{"compound": "antiparallel bilayer of boron phosphide on MoS2 with its upper layer shifted 7/12 of the cell's long diagonal from AbA Ac stacking", "system": "sites lettered from the bottom, anions in capitals, strained to a common lattice, AbA Ba is at 1/3", "method": "r²SCAN+rVV10", "remark": "not checked against measurements", "energy relative to AbA Ba stacking [meV per unit cell]": -17.16, "distance from the top atomic plane of the lower layer to the bottom atomic plane of the upper layer [Å]": 3.415, "Δφ (electrostatic potential in vacuum, above minus below) [mV]": 220.5}
{"compound": "gas-phase dissociative electron attachment e⁻ + SnMe(CF3) → SnMe + CF3⁻", "method": "B2GP-PLYP-D3(BJ)//ωB97X-D3(BJ)", "remark": "not checked against measurements", "E_th (thermochemical, 0 K) [eV]": 0.78}
{"compound": "a-Al2O3 with chemisorbed Ru(EtCp) (OH: 7.2 nm⁻², bound through O, formed from Ru(EtCp)2 + O-H* with EtCpH released)", "system": "reaction Ru(EtCp)* + H2 → RuH* + EtCpH, 1.11 nm² cell", "method": "HSE06-D3(BJ)//r²SCAN+rVV10", "remark": "not checked against measurements; a lower path may exist; a structure isn't fully relaxed; one patch of a glass that a learned potential made; the reference surface relaxed to a lower form; the slab has a lower form", "apparent barrier (transition state vs. separated reactants) [eV]": 1.16}
{"compound": "vacuum-separated ZrO2 (001) slab containing 6 cation planes and constructed from the tetragonal structure (space group P42/nmc)", "system": "indexed on a 3.6 × 3.6 × 5.2 Å cell, with 2 × (O replaced by 2 F) on each face per 26 Å² cell", "method": "r²SCAN+rVV10", "remark": "not checked against measurements; it may have no barrier to the lower form; only metastable", "average cation Bader charge in cation layer 1 (counted from the surface with the higher vacuum level) [e]": 2.72, "average cation Bader charge in cation layer 2 (counted from the surface with the higher vacuum level) [e]": 2.70, "average cation Bader charge in cation layer 3 (counted from the surface with the higher vacuum level) [e]": 2.69, "average cation Bader charge in cation layer 4 (counted from the surface with the higher vacuum level) [e]": 2.70, "average cation Bader charge in cation layer 5 (counted from the surface with the higher vacuum level) [e]": 2.70, "average cation Bader charge in cation layer 6 (counted from the surface with the higher vacuum level) [e]": 2.73}
{"compound": "water-solvated [CrCl2(OH)(H2O)3] complex", "system": "octahedral, quartet", "method": "B3LYP-D4/C-PCM with no outer waters", "distance from the most positive H to its bonded O atom [Å]": 0.973, "zero-point vibrational energy [kJ mol⁻¹]": 238.0, "Cr coordination number": 6}
{"compound": "formation of cyclo[C(CH3)CH2CH2CH2CH]* and H* from cyclo[C(CH3)CH2CH2CH2CH2]* on the Rh(111) facet", "method": "optB88-vdW//rev-vdW-DF2", "remark": "the same calculation in rev-vdW-DF2 missed its lab check", "activation barrier relative to the adsorbed reactant [eV]": 0.25}
{"compound": "gaseous Sb(NMe2)", "method": "r²SCAN-D4//PBE0-D3(BJ)", "remark": "a ground state's spin is unsure", "energy of the broken-symmetry singlet relative to the triplet [kJ mol⁻¹]": 11.1}
{"compound": "amorphous In-Ga-Zn-O (In:Ga:Zn = 4:1:1)", "system": "O atom (neighbours In at 2.06 Å (which has 5 O), In at 2.10 Å (5 O), In at 2.13 Å (5 O); 2.61 Å from the defect) at an O vacancy (charge 0; the missing O was bonded to 2 In and 2 Ga; nearest metals Ga at 1.5 Å, Ga at 1.7 Å, In at 2.3 Å, In at 2.4 Å and Ga at 3.4 Å)", "method": "r2SCAN", "remark": "such values missed their lab check; a learned potential made the glass; the structure isn't a minimum in HSE06", "¹⁷O QCC (C_Q) [MHz]": 4.52, "quadrupolar asymmetry parameter η_Q": 0.23}